crystal  space group  theory  remark  formation energy from the elements [eV/atom]
PbMgO₂  P4mm, tetragonal  rev-vdW-DF2  -  -1.85
Au₃AgAs₄O₁₂  C2, monoclinic  DFT (PBE)  -  -0.71
HfSSe  P2₁/m, monoclinic  rev-vdW-DF2  doubtful: it includes the strain energy of another functional's geometry  -1.59
GaSc₂N₃  P3̄m1, trigonal  revTPSS  doubtful: it includes the strain energy of another functional's geometry  -1.35